Computed values

Compound	Space group	Case	Theory	Remark	Calculated smallest direct gap [eV]	experiment
RbAg$_3$Te$_2$ (rubidium silver telluride)	P$\bar{3}$m1	biaxial ε$_∥$ = -0.8%, (0001) plane	HSE06	-	2.676	-
rock-salt SnTe	Fm-3m	+1% biaxial strain in the (111) plane	PBEsol+SOC	doubtful: the gap is so narrow that the bands may be crossed or inverted	0.226	unstrained SnTe (NaCl type, Fm-3m): band gap 0.18 eV (300 K)